DFT results

formula & space group & case & functional & remark & result \\
\hline
4H-SiC & - & P–Cl defect pair (P$_\text{Si}$–Cl$_\text{C}$), 4H polytype, charge 0, Cs symmetry, local vibrational mode: the 3rd highest of 3, mostly of atoms other than the defect's P, in a phonon gap & r²SCAN & - & share of the mode's kinetic energy (on the defect's P) 0.04 \\
a-InGaO (In:Ga = 1:5) & - & O atom (bonded to 3 Ga at 1.81 to 2.11 Å), melt-quench model no. 6, without defects & r²SCAN with semicore states & such values missed their lab check; a learned potential made the glass & quadrupole coupling C_Q of ¹⁷O 4.44 MHz \\
the reaction SiHCl3* → SiCl3* + H* on Si-terminated MnP-type RhSi(011) (axes b < a < c) precovered with 3.8 CH2CHCH2 per nm² & - & 1.58 nm² cell & r²SCAN+rVV10//rev-vdW-DF2 & the same calculation in rev-vdW-DF2 missed its lab check on clean surfaces' barriers; the layer has a lower arrangement that the search missed; the layer rearranges into a higher form than its reference, and a lower one may exist; any barrier to entering the layer is left out; further bonds break past the saddle & energy of the transition state relative to the gas-phase reactant 0.04 eV \\
α-cristobalite SiO$_{2}$(101) with a single-silanol density of 4.9 nm⁻² & - & band of the skeletal bend at N bonded to two C and Hf (mixed with the Hf-N stretch of N bonded to two C and Hf; bend of OH bonded to Hf and Zr; one mode per cell) at the reacting site after the step Zr-O-H* + Hf(NMe2)4 → Zr-O-Hf(NMe2)3* + HNMe2 (earlier: ZrCl4 binds at O-H and loses Cl as HCl, then H2O replaces the grafted group's Cl with OH, releasing HCl (three times)), 1.6 nm² surface cell & rev-vdW-DF2 & such values missed their lab check in r2SCAN+rVV10; the product may have lower forms & harmonic wavenumber 472 cm-1 \\
the reaction CH3NH2* → CH3* + NH2* on Pt(111) & - & - & r²SCAN+rVV10//rev-vdW-DF2 & not checked against measurements & reaction energy (each species adsorbed separately) 0.28 eV \\
monoclinic HfO2 & P21/c & S on O's site next to interstitial H, on the O site with 3 Hf neighbours at a mean 2.08 Å, net spin 1 μB at charge +2 and 0 μB at charge +1 & DD-r²SCAN & it has rearranged away from the named sites; one charge is never the lowest (negative U); such values missed their lab check & vertical emission energy if radiative (electron capture at charge +2) 3.29 eV; vertical photoionization energy (electron release from charge +1) 5.94 eV \\
clean C54-TiSi$_{2}$(001) & - & surface Ti atom (bonded to 8 Si, and to F of the adsorbate; level with the adsorbate-free surface's top heavy atom) beside intact adsorbed CH3F, adsorption density 0.64 nm⁻² & r²SCAN ΔSCF on r²SCAN+rVV10 geometries & its lab check passed, but had no case like this; the thin slab distorts; the surface is metastable, as it has a lower form; its calibration, in a metal, may not carry over & core-level Ti 2p3/2 binding energy (from the Fermi level, calibrated to one measured line) 453.99 eV \\
gas-phase dissociative ionization e⁻ + WO2(OtBu)2 → WO(OtBu)2 + O⁺ + 2 e⁻ & - & - & ωB97M-V//ωB97X-D3(BJ) & not checked against measurements & thermochemical threshold energy at 0 K 20.58 eV \\
interstitial H near the interface of Al2O3 on cation-terminated In0.5Ga0.5As(001) & - & 0.1 Å into the amorphous Al2O3 from interface 1, the upper cation-terminated (001) face of In0.5Ga0.5As against Al2O3, bonded to 1 O at charge +1, bonded to 1 O at charge -1, Fermi level at the VBM of In0.5Ga0.5As, against H2 molecules & r²SCAN & one site in one model; not checked against measurements & formation energy (charge +1) -0.38 eV \\
Ni & Fm$\bar{3}$m, No. 225 & self-supporting film (orientation (100), thickness 2.94 nm), 17-layer slab at 300 K, current in the [011] direction, from site projections within atomic spheres & GGA-PBEsol & - & share of the ballistic conductance (layer 1 from the top) 5.7 %; share of the ballistic conductance (layer 2 from the top) 5.6 %; share of the ballistic conductance (layer 3 from the top) 5.7 %; share of the ballistic conductance (layer 4 from the top) 6.1 %; share of the ballistic conductance (layer 5 from the top) 6.0 %; share of the ballistic conductance (layer 6 from the top) 5.9 % \\
amorphous In-Ga-Zn oxide (In:Ga:Zn = 2:1:2) & - & Zn atom (bonded to 3 O; to 4 O without the defect; 2.48 Å from the defect) at an O vacancy holding one H (charge +1; as H on metal; the missing O was bonded to 1 In and 3 Zn; nearest metals Zn at 1.9 Å, Zn at 2.3 Å, Zn at 2.5 Å, In at 2.8 Å and Zn at 3.8 Å) & r²SCAN & not checked against measurements; a learned potential made the glass; without the cell's charged background, about 0.2 eV higher per unit of positive charge; with the core hole its sign may differ & initial-state Zn 1s binding-energy shift (relative to its element's mean in the defect-free film) 0.60 eV; initial-state Zn 1s binding-energy shift (relative to the same atom without the defect) 0.28 eV \\
HfZrO4 & Pc & S on O's site, polar orthorhombic phase, Hf and Zr in alternate (001) planes, charge +1, spin 1/2, on the O site with 2 Hf and 1 Zr at a mean 2.11 Å, about C1 symmetry, nucleus: Zr with 6 O at 2.03 to 2.35 Å and 1 S at 2.50 Å, 2.5 Å from the atom with the most spin & HSE06 & this charge is never the stable one & quadrupole coupling eQVzz/h of ⁹¹Zr -37.4 MHz; field-gradient asymmetry η 0.19; net spin on the atom (in its Voronoi cell) -0.007 electrons; net s spin on the atom (in its PAW sphere) -0.002 electrons; net d spin on the atom (in its PAW sphere) -0.006 electrons \\
clean m-ZrO$_{2}$($\bar{1}$11) & - & Al atom (bonded to 3 C, and to O of the surface) of intact adsorbed AlEt3, adsorption density 0.75 nm⁻² & PBEsol ΔSCF on r²SCAN+rVV10 geometries & its lab check passed, but had no case like this; its calibration, in a metal, may not carry over & core-level Al 2p3/2 binding energy (from the vacuum level of the adsorbate-free surface, calibrated to one measured line) 77.12 eV \\
H2O2 adsorbed on bare Cu2O(111) & - & coverage 0.81 per nm², reacted: split into 2 × OH (on Cu), 1 O-O bond opened & HSE06-D3//r²SCAN+rVV10 & other products may be lower & reactive adsorption energy from the gas (negative if exothermic) -2.94 eV \\
(111) face of bare gold & - & ordered monolayer of the alcohol C12H26O (R-OH → RO* + ½ H2, R = dodecyl) & r²SCAN+rVV10 on rev-vdW-DF2 geometries & this kind of calculation missed its lab check; without the herringbone reconstruction & packing density with the lowest energy per molecule (out of 3.92, 4.58 and 5.49) 4.58 molecules/nm² \\
SiHCl$_{3}$* → SiHCl$_{2}$* + Cl* step on Mo$_{3}$Si(110) with Si termination and 8.9 Cl per nm² preadsorbed & - & supercell area of 1.35 nm² & harmonic transition-state theory on r²SCAN+rVV10//rev-vdW-DF2 & the same calculation in rev-vdW-DF2 missed its lab check on clean surfaces' barriers; the saddle has no imaginary mode on a rigid slab; the surface itself rearranges; the layer rearranges into a higher form than its reference, and a lower one may exist; DFT didn't follow the whole path; the saddle is mainly another motion than the bond's breaking & log10 of the forward rate constant in s⁻¹ (200 °C) -26.8; log10 of the forward rate constant in s⁻¹ (300 °C) -20.3; log10 of the forward rate constant in s⁻¹ (400 °C) -15.7; log10 of the reaction probability per collision from the gas (300 °C, if the layer doesn't block it) -33.1 \\
(010)-oriented β-Ga$_{2}$O$_{3}$ with a hydroxylated surface (terminal OH: 5.8 × 10¹⁴ cm⁻², bridging OH: 5.8 × 10¹⁴ cm⁻²) & - & surface O atom (bonded to 2 Ga, and to Ga of the adsorbate; 1.7 Å below the adsorbate-free surface's top heavy atom; one of 2 alike) beside the adsorbed product of the step O-H* + O-GaMe2* → (O)2GaMe* + CH4 (earlier: GaMe3 binds at O-H and loses Me as CH4), adsorption density 0.73 nm⁻² & r²SCAN on r²SCAN+rVV10 geometries & the product may have lower forms & Bader charge of O (ground state) -1.28 e; Bader charge of O (with the core hole, counting its charge) -0.78 e \\
NiF$_{2}$(110) surface & - & reaction Ni* + 2 F* + 2 HCOOH(g) → Ni vacancy + Ni(HCOO)2(g) + 2 HF(g) at a top Ni atom (originally bonded to 5 F), 1.20 nm² supercell & HSE06-D3(BJ)//r²SCAN+rVV10 & r2SCAN+rVV10 missed its lab check on which materials etch; another spin state is close in energy & overall reaction energy per atom removed 4.40 eV \\
wurtzite GaN & - & La substituting for Ga, q = +1, spin 1/2, defects at 1×10²⁶ m⁻³, phonon-electron scattering omitted, mean over crystal directions & PBEsol (partly with r²SCAN force constants) + T-matrix and Boltzmann transport & the same calculation in r2SCAN missed its lab check on dopants that give free carriers; the defect's scattering is probably a little low; leaves out scattering by the defect's spin or reorientation; rough, as its electronic state depends on the k-points; sensitive to a small gap between the defect's levels & lattice thermal conductivity at 300 K (with only the defect's force-constant change) 78.5 W/(m K) \\
silicon vacancy close to the interface between an Al$_{2}$O$_{3}$ overlayer and 4H-SiC(0001) & - & 4.0 Å from the Al$_{2}$O$_{3}$/4H-SiC(000$\bar{1}$) interface (C face, interface 2), on the SiC side, site bonded to 4 C & HSE06 & one site in one model; a metastable level; the defect moves or rebonds away from this site; includes a wider rearrangement of the stack; involves a charge that breaks a bond of the interface's own; this method missed its lab check; includes rebonding & vertical level above valence band of 4H-SiC (charge +1 to 0) 2.35 eV; relaxation energy after the vertical transition (charge +1 to 0) 0.81 eV; vertical level above valence band of 4H-SiC (charge 0 to +1) 0.76 eV; relaxation energy after the vertical transition (charge 0 to +1) 0.78 eV; mass-weighted displacement ΔQ between the charge states (+1/0) 19.8 amu^½ Å \\
Ni2Si & Pnma & Na migration by the interstitial mechanism, axes b < a < c & r²SCAN & not checked against measurements; the whole cell distorts, so it may depend on the cell's size & migration barrier (along [010]) 1.40 eV; migration barrier (in all three dimensions) 1.90 eV; solution energy at the highest saddle (against bulk Na) 6.73 eV \\
zinc blende Ge$_{0.5}$Si$_{0.5}$ & - & B interstitial, ordered approximant, net defect charge +1 e & r²SCAN + T-matrix & not checked against measurements; the real, disordered material conducts heat much less well & lowest resonant phonon-scattering frequency (sharp or broad, from the scattering phase shifts) 3.6 THz \\
periclase (MgO) & - & vacancy–F defect pair (Va$_\text{Mg}$–F$_\text{O}$), charge 0, spin 1/2, about C4v symmetry, nucleus: Mg with 6 O at 2.01 to 2.23 Å, 2.23 Å from the atom with the most spin & DD-PBE0 on HSE06 geometries & HSE06, which gave the structure, may spread the hole too far & quadrupole coupling eQVzz/h of ²⁵Mg 6.86 MHz; net spin on the atom (in its Voronoi cell) 0.010 electrons \\
aqueous oxidation of the Si-H bond of SiH-H on an edge of a ten-atom cage cut from silicon and capped with H, as on a (100) face (a cluster model of silicon) by ClO⁻ & - & 3 additional explicit water molecules, 1 M etchant, stepwise oxidation & ωB97M-V/SMD//B3LYP-D4 & this method missed its lab check & electronic energy of the reactant complex relative to the separated reactants -37.6 kJ/mol; electronic energy of the first transition state relative to the separated reactants (Si-O forms) -24.0 kJ/mol; electronic energy of the intermediate relative to the separated reactants (adduct) -20.8 kJ/mol; electronic energy of the second transition state relative to the separated reactants (H-O forms, Si-H breaks and O-Cl breaks) 32.4 kJ/mol; electronic energy of the product complex relative to the separated reactants -444.8 kJ/mol \\
amorphous In-Ga-Zn oxide (In:Ga:Zn = 10:1:1) & - & Zn atom (bonded to 4 O; 3.20 Å from the defect) at interstitial H (charge -1; as H on metal; nearest metals Ga at 1.6 Å, In at 2.9 Å, In at 3.1 Å, Zn at 3.2 Å and In at 3.3 Å) & LAK on r²SCAN geometries & such values missed their lab check; a learned potential made the glass; the structure isn't a minimum in HSE06; usually not the lowest form at this charge & quadrupole coupling C_Q of ⁶⁷Zn 26.0 MHz \\
non-crystalline In–Ga–Zn oxide with [In]:[Ga]:[Zn] = 2:1:3 & - & O atom (bonded to 2 In and 2 Zn; 3.16 Å from the defect) at interstitial H (charge -1; as a hydroxyl; nearest metals Zn at 2.4 Å, Ga at 2.4 Å, Zn at 2.4 Å, Zn at 2.7 Å and Ga at 3.1 Å) & r²SCAN & not checked against measurements; a learned potential made the glass; it may ionize in a larger cell; metals trap two of the electrons, and in HSE06 such forms are almost never as stable as charge +1; without the cell's charged background, about 0.2 eV higher per unit of positive charge; with the core hole its sign may differ & initial-state O 1s binding-energy shift (relative to its element's mean in the defect-free film) 0.20 eV; initial-state O 1s binding-energy shift (relative to the same atom without the defect) 0.10 eV \\
H-terminated Ge(110) (one H per surface Ge atom) & - & etch step Cl2(g) → Cl (on a further Ge) + Cl (on the site's own Ge), with the surface's Ge-Ge and Ge-Ge parted, and Ge-H formed (the first reaction of Cl2 near the Ge-Ge chain bond of (*Ge)(*GeH)2GeH), cell area 1.36 nm² & RPBE//r²SCAN+rVV10 & not checked against measurements & adsorption energy before reaction (negative if bound) 0.01 eV; reaction energy (from the separated reactants to the product) -0.92 eV \\
shorted metal-ferroelectric-metal structure of Pca2_1 Hf$_{0.5}$Zr$_{0.5}$O$_{2}$(001) with O-terminated RuO$_{2}$(100) as top and bottom electrodes & - & 8 cation planes thick, ordered alloy, rutile RuO2 strained to fit the film, abrupt single-domain model, polarization counted from cubic fluorite, with 1/2 O removed for each outermost cation at its top interface, polarized toward the top interface, polarity named as it started, planes counted from the interface that the polarization points away from & r²SCAN+rVV10 & not checked against measurements; the film didn't stay uniform, so its phase and any polarization are only the starting ones; the relaxation didn't fully converge; an electrode reconstructed & mean cation Bader charge in cation plane 1 2.63 e; mean cation Bader charge in cation plane 2 2.67 e; mean cation Bader charge in cation plane 3 2.67 e; mean cation Bader charge in cation plane 4 2.67 e; mean cation Bader charge in cation plane 5 2.67 e; mean cation Bader charge in cation plane 6 2.67 e \\
reaction 5 MoCl$_{4}$(g) + 32 SiHCl$_{3}$(g) → Mo$_{5}$Si$_{3}$(s) + 29 SiCl$_{4}$(g) + 16 H$_{2}$(g) & - & - & r²SCAN+rVV10//rev-vdW-DF2 & this method missed its lab check, putting depositions too far uphill & electronic reaction energy -14.88 eV; reaction free energy with each gas at 1 bar (200 °C) -16.03 eV; reaction free energy with each gas at 1 bar (300 °C) -16.15 eV; reaction free energy with each gas at 1 bar (400 °C) -16.29 eV \\
amorphous Ga-Zn oxide (Ga:Zn = 2:1) & - & O atom (bonded to 3 Ga and 1 Zn; 3.70 Å from the defect) at an O vacancy (charge 0; the missing O was bonded to 2 Ga and 1 Zn; nearest metals Zn at 1.5 Å, Ga at 1.6 Å, Ga at 1.8 Å, Ga at 3.1 Å and Ga at 3.3 Å) & LAK on r²SCAN geometries & such values missed their lab check; a learned potential made the glass & quadrupole coupling C_Q of ¹⁷O 2.11 MHz \\
Mn-for-Si substitution at the Σ9 (221)[1$\bar{1}$0] STGB of fluorite-structured CoSi$_{2}$ & - & number of solute atoms per unit GB area = 2.36 nm⁻² & r²SCAN + Landauer transport & this method missed its lab check on pure metals' clean boundaries; what a magnetic solute adds depends strongly on the functional; may not be converged & specific resistance added to the clean boundary's 1.26 fΩ m²; specific resistance 3.24 fΩ m²; mean electron reflection probability 72.5 %; Landauer conductance per area 0.2236 ×10¹⁵ S/m² \\
surface reaction Hf(NH)Br$_{3}$_ads → HfBr$_{3}$_ads + NH_ads at the Hf/N-terminated (100) surface of HfN & - & - & rev-vdW-DF2 & this method missed its lab check; only an estimate, as no saddle converged & activation barrier from the adsorbed reactant 2.42 eV \\